Computed values

## InLaZn4 in Cmmm, on the lattice of LaCu4In
PBEsol+D3(BJ) results
density of states within about 0.2 eV of the Fermi level: 0.281 states/eV per atom

## As2CuMg2O8 in P-1
rev-vdW-DF2+U results
largest spin moment on one atom: 0.703 μB